DFT results

harmonic transition-state theory on rev-vdW-DF2 run on loss of one H atom from adsorbed CH₃NCH to the Hf/N-terminated HfN(100) surface, leaving CH₂NCH* and H* (remark: this method missed its lab check on barriers; the program warned about an electronic state) finished: log10 of the forward rate coefficient in s⁻¹ at 200 °C = 1.1, log10 of the forward rate coefficient in s⁻¹ at 300 °C = 3.1, log10 of the forward rate coefficient in s⁻¹ at 400 °C = 4.6, log10 of the site-normalized backward rate constant in s⁻¹ at unit coverages, 300 °C = 7.2
harmonic transition-state theory on optB88-vdW//rev-vdW-DF2 run on surface decomposition of SiHF* to SiH* + F* on the Si termination of Mo₃Si(110) (remark: the same calculation in rev-vdW-DF2 missed its lab check on barriers) finished: log10 of the forward rate coefficient in s⁻¹ at 200 °C = 5.7, log10 of the forward rate coefficient in s⁻¹ at 300 °C = 7.0, log10 of the forward rate coefficient in s⁻¹ at 400 °C = 7.8, log10 of the site-normalized backward rate constant in s⁻¹ at unit coverages, 300 °C = 7.7
harmonic transition-state theory on rev-vdW-DF2 run on loss of one Cl atom from adsorbed SiCl₂I to the Co/Si-terminated CoSi(100) surface, leaving SiClI* and Cl* (remark: this method missed its lab check on barriers) finished: log10 of the forward rate coefficient in s⁻¹ at 200 °C = 10.6, log10 of the forward rate coefficient in s⁻¹ at 300 °C = 11.0, log10 of the forward rate coefficient in s⁻¹ at 400 °C = 11.3, log10 of the site-normalized backward rate constant in s⁻¹ at unit coverages, 300 °C = 10.2
harmonic transition-state theory on RPBE//rev-vdW-DF2 run on the reaction N(CH3)2* + N2H4* → HN(CH3)2* + NH2NH* on Mo(111) finished: log10 of the forward reaction rate per site in s⁻¹ at unit coverages and 200 °C = 11.9, log10 of the forward reaction rate per site in s⁻¹ at unit coverages and 300 °C = 12.1, log10 of the forward reaction rate per site in s⁻¹ at unit coverages and 400 °C = 12.2, log10 of the site-normalized backward rate constant in s⁻¹ at unit coverages, 300 °C = 5.0
harmonic transition-state theory on optB88-vdW//rev-vdW-DF2 run on reaction CO* → C* + O* on Ni/Si-terminated NiSi(111) precovered with 13.0 Si per nm², lateral cell area: 1.16 nm² (remark: the same calculation in rev-vdW-DF2 missed its lab check on clean surfaces' barriers; the surface itself rearranges) finished: log10 of the forward rate coefficient in s⁻¹ at 200 °C = 7.1, log10 of the forward rate coefficient in s⁻¹ at 300 °C = 8.0, log10 of the forward rate coefficient in s⁻¹ at 400 °C = 8.6, log10 of the site-normalized backward rate constant in s⁻¹ at unit coverages, 300 °C = -5.2, log10 of the fraction of gas-phase collisions with the surface that lead to reaction at 300 °C = -6.1
harmonic transition-state theory on r2SCAN+rVV10//rev-vdW-DF2 run on surface reaction CuI(ads) + Si(ads) → Cu(ads) + SiI(ads) on Cu(111) (remark: the same calculation in rev-vdW-DF2 missed its lab check on barriers; only an estimate, as no saddle converged) finished: log10 of the forward reaction rate per site in s⁻¹ at unit coverages and 200 °C = 7.7, log10 of the forward reaction rate per site in s⁻¹ at unit coverages and 300 °C = 8.6, log10 of the forward reaction rate per site in s⁻¹ at unit coverages and 400 °C = 9.3, log10 of the site-normalized backward rate constant in s⁻¹ at unit coverages, 300 °C = 13.1
harmonic transition-state theory on optB88-vdW//rev-vdW-DF2 run on surface decomposition of CH₃C* to CH₂C* + H* on the Si termination of NiSi₂(111) (remark: the same calculation in rev-vdW-DF2 missed its lab check on barriers) finished: log10 of the forward rate coefficient in s⁻¹ at 200 °C = 3.8, log10 of the forward rate coefficient in s⁻¹ at 300 °C = 5.4, log10 of the forward rate coefficient in s⁻¹ at 400 °C = 6.5, log10 of the site-normalized backward rate constant in s⁻¹ at unit coverages, 300 °C = 4.8
harmonic transition-state theory on RPBE//rev-vdW-DF2 run on reaction Si2H6* + Br* → SiH3SiH2* + HBr* on Si-terminated C54-TiSi2(111) precovered with 8.8 Br per nm², lateral cell area: 1.36 nm² (remark: the surface itself rearranges; the layer has a lower arrangement that the search missed; the barrier may be too high, as the path starts above the reactants' lowest state; the layer rearranges into a lower form than its reference; the search may have missed a lower arrangement of the layer; may include a further rebuilding of the surface; the layer is metastable) finished: log10 of the forward reaction rate per site in s⁻¹ at unit coverages and 200 °C = -14.9, log10 of the forward reaction rate per site in s⁻¹ at unit coverages and 300 °C = -10.4, log10 of the forward reaction rate per site in s⁻¹ at unit coverages and 400 °C = -7.2
harmonic transition-state theory on r2SCAN+rVV10//rev-vdW-DF2 run on dissociation of adsorbed Al(N(CH₃)₂)Cl₂ into adsorbed AlCl₂ and adsorbed N(CH₃)₂ on Al/Ni-terminated NiAl(110) (remark: the same calculation in rev-vdW-DF2 missed its lab check on barriers) finished: log10 of the forward rate coefficient in s⁻¹ at 200 °C = 3.0, log10 of the forward rate coefficient in s⁻¹ at 300 °C = 4.9, log10 of the forward rate coefficient in s⁻¹ at 400 °C = 6.2, log10 of the site-normalized backward rate constant in s⁻¹ at unit coverages, 300 °C = 10.9, log10 of the fraction of gas-phase collisions with the surface that lead to reaction at 300 °C = 0.0
harmonic transition-state theory on optB88-vdW//rev-vdW-DF2 run on the reaction Ta(NH)F* + H* → Ta(NH)* + HF* on N-terminated ε-TaN(10-11) (remark: the same calculation in rev-vdW-DF2 missed its lab check on barriers; a reactant or product has no intact minimum) finished: log10 of the forward reaction rate per site in s⁻¹ at unit coverages and 200 °C = -27.2, log10 of the forward reaction rate per site in s⁻¹ at unit coverages and 300 °C = -19.9, log10 of the forward reaction rate per site in s⁻¹ at unit coverages and 400 °C = -14.9
harmonic transition-state theory on r2SCAN+rVV10//rev-vdW-DF2 run on surface reaction Ta(CH₃)Cl₄* + H* → TaCl₄* + CH₄* on the Al-terminated Al₃Ta(110) surface (remark: the same calculation in rev-vdW-DF2 missed its lab check on barriers; a lower minimum lies just before the saddle) finished: log10 of the forward reaction rate per site in s⁻¹ at unit coverages and 200 °C = 6.3, log10 of the forward reaction rate per site in s⁻¹ at unit coverages and 300 °C = 7.4, log10 of the forward reaction rate per site in s⁻¹ at unit coverages and 400 °C = 8.1
harmonic transition-state theory on optB88-vdW//rev-vdW-DF2 run on loss of one H atom from adsorbed CHCHCH to the N/Ti-terminated TiN(100) surface, leaving CHCHC* and H* (remark: the same calculation in rev-vdW-DF2 missed its lab check on barriers) finished: log10 of the forward rate coefficient in s⁻¹ at 200 °C = -1.4, log10 of the forward rate coefficient in s⁻¹ at 300 °C = 1.0, log10 of the forward rate coefficient in s⁻¹ at 400 °C = 2.7, log10 of the site-normalized backward rate constant in s⁻¹ at unit coverages, 300 °C = 7.2
harmonic transition-state theory on optB88-vdW//rev-vdW-DF2 run on CH₃C(CH₃)OH* → CH₃C(CH₂)OH* + H* on Ru(0001) (remark: the same calculation in rev-vdW-DF2 missed its lab check on barriers) finished: log10 of the forward rate coefficient in s⁻¹ at 200 °C = 8.3, log10 of the forward rate coefficient in s⁻¹ at 300 °C = 9.1, log10 of the forward rate coefficient in s⁻¹ at 400 °C = 9.7, log10 of the site-normalized backward rate constant in s⁻¹ at unit coverages, 300 °C = 4.9
harmonic transition-state theory on optB88-vdW//rev-vdW-DF2 run on the reaction CH3N(CH2)CHC(CH2)O* → CH3NCHC(CH2)O* + CH2* on Ni-terminated δ-Ni2Si(100) (axes b < a < c) (remark: the same calculation in rev-vdW-DF2 missed its lab check on barriers) finished: log10 of the forward rate coefficient in s⁻¹ at 200 °C = 1.8, log10 of the forward rate coefficient in s⁻¹ at 300 °C = 3.8, log10 of the forward rate coefficient in s⁻¹ at 400 °C = 5.2, log10 of the site-normalized backward rate constant in s⁻¹ at unit coverages, 300 °C = 2.1
harmonic transition-state theory on rev-vdW-DF2 run on BN* dissociation to B* and N* on the Ir(211) surface (remark: this method missed its lab check on barriers; the barrier may be too low, as DFT didn't follow the whole path) finished: log10 of the forward rate coefficient in s⁻¹ at 200 °C = -0.6, log10 of the forward rate coefficient in s⁻¹ at 300 °C = 1.8, log10 of the forward rate coefficient in s⁻¹ at 400 °C = 3.4, log10 of the site-normalized backward rate constant in s⁻¹ at unit coverages, 300 °C = 1.5
harmonic transition-state theory on rev-vdW-DF2 run on the reaction CH3C(O)NCH2* → CH3C(O)NCH* + H* on Ni(111) (remark: this method missed its lab check on barriers) finished: log10 of the forward rate coefficient in s⁻¹ at 200 °C = 7.3, log10 of the forward rate coefficient in s⁻¹ at 300 °C = 8.4, log10 of the forward rate coefficient in s⁻¹ at 400 °C = 9.1, log10 of the site-normalized backward rate constant in s⁻¹ at unit coverages, 300 °C = 7.7, log10 of the fraction of gas-phase collisions with the surface that lead to reaction at 300 °C = 0.0
harmonic transition-state theory on RPBE//rev-vdW-DF2 run on bond scission of adsorbed Ta(CH₃O)₃ that gives Ta(CH₃O)₂* and CH₃O* on the Si-terminated (10-12) surface of TaSi₂ (remark: the surface itself rearranges; only an estimate, as no saddle converged) finished: log10 of the forward rate coefficient in s⁻¹ at 200 °C = 4.8, log10 of the forward rate coefficient in s⁻¹ at 300 °C = 6.3, log10 of the forward rate coefficient in s⁻¹ at 400 °C = 7.3, log10 of the site-normalized backward rate constant in s⁻¹ at unit coverages, 300 °C = 1.1
harmonic transition-state theory on optB88-vdW//rev-vdW-DF2 run on reaction Cu(P(CH3)3)(Cp)* → Cu(Cp)* + P(CH3)3* on Al-terminated θ-CuAl2(001) (remark: the same calculation in rev-vdW-DF2 missed its lab check on barriers) finished: log10 of the forward rate coefficient in s⁻¹ at 200 °C = 8.8, log10 of the forward rate coefficient in s⁻¹ at 300 °C = 9.5, log10 of the forward rate coefficient in s⁻¹ at 400 °C = 9.9, log10 of the site-normalized backward rate constant in s⁻¹ at unit coverages, 300 °C = 5.7, log10 of the fraction of gas-phase collisions with the surface that lead to reaction at 300 °C = 0.0
harmonic transition-state theory on r2SCAN+rVV10//rev-vdW-DF2 run on CH₃CHCH₂* dissociation to CH₃CHCH* and H* on the Mo/N termination of β-Mo₂N(001) (remark: the same calculation in rev-vdW-DF2 missed its lab check on barriers) finished: log10 of the forward rate coefficient in s⁻¹ at 200 °C = 8.5, log10 of the forward rate coefficient in s⁻¹ at 300 °C = 9.3, log10 of the forward rate coefficient in s⁻¹ at 400 °C = 9.9, log10 of the site-normalized backward rate constant in s⁻¹ at unit coverages, 300 °C = 7.1, log10 of the fraction of gas-phase collisions with the surface that lead to reaction at 300 °C = 0.0
harmonic transition-state theory on optB88-vdW//rev-vdW-DF2 run on Al(CH₃CH(CH₂)CH₃)3 + Ti(CH₃)Cl₃ → Al(CH₃CH(CH₂)CH₃)3Cl + Ti(CH₃)Cl₂ (all species adsorbed, γ-TiAl(110), Al termination) (remark: the same calculation in rev-vdW-DF2 missed its lab check on barriers; the saddle is only one stage's, and another may be higher; DFT didn't follow the whole path) finished: log10 of the forward reaction rate per site in s⁻¹ at unit coverages and 200 °C = 11.2, log10 of the forward reaction rate per site in s⁻¹ at unit coverages and 300 °C = 11.8, log10 of the forward reaction rate per site in s⁻¹ at unit coverages and 400 °C = 12.2, log10 of the site-normalized backward rate constant in s⁻¹ at unit coverages, 300 °C = 11.3
harmonic transition-state theory on RPBE//rev-vdW-DF2 run on surface reaction Al(N(CH₃)₂)2(ads) + IrCl(CO)₃(ads) → Al(N(CH₃)₂)2Cl(ads) + Ir(CO)₃(ads) on Al/Ir-terminated IrAl(110) (remark: a lower path, on which other bonds change too, may exist; only an estimate, as no saddle converged) finished: log10 of the forward reaction rate per site in s⁻¹ at unit coverages and 200 °C = 10.2, log10 of the forward reaction rate per site in s⁻¹ at unit coverages and 300 °C = 10.9, log10 of the forward reaction rate per site in s⁻¹ at unit coverages and 400 °C = 11.3, log10 of the site-normalized backward rate constant in s⁻¹ at unit coverages, 300 °C = 1.6
harmonic transition-state theory on rev-vdW-DF2 run on SiOH* → OH* + Si* on W(110) (remark: this method missed its lab check on barriers) finished: log10 of the forward rate coefficient in s⁻¹ at 200 °C = 3.9, log10 of the forward rate coefficient in s⁻¹ at 300 °C = 5.3, log10 of the forward rate coefficient in s⁻¹ at 400 °C = 6.4, log10 of the site-normalized backward rate constant in s⁻¹ at unit coverages, 300 °C = 4.7
harmonic transition-state theory on r2SCAN+rVV10//rev-vdW-DF2 run on the reaction C2* → 2 C* on Si-terminated PtSi(011) (axes b < a < c) (remark: the same calculation in rev-vdW-DF2 missed its lab check on barriers; the surface itself rearranges) finished: log10 of the forward rate coefficient in s⁻¹ at 200 °C = -17.1, log10 of the forward rate coefficient in s⁻¹ at 300 °C = -11.9, log10 of the forward rate coefficient in s⁻¹ at 400 °C = -8.3, log10 of the site-normalized backward rate constant in s⁻¹ at unit coverages, 300 °C = 3.1
harmonic transition-state theory on RPBE//rev-vdW-DF2 run on reaction Rh(Me-amd)(CO)2* → Rh(CO)2* + Me-amd* on Rh(111), Me-amd: N,N'-dimethylacetamidinate finished: log10 of the forward rate coefficient in s⁻¹ at 200 °C = 8.5, log10 of the forward rate coefficient in s⁻¹ at 300 °C = 9.2, log10 of the forward rate coefficient in s⁻¹ at 400 °C = 9.6, log10 of the site-normalized backward rate constant in s⁻¹ at unit coverages, 300 °C = 6.2, log10 of the fraction of gas-phase collisions with the surface that lead to reaction at 300 °C = -2.9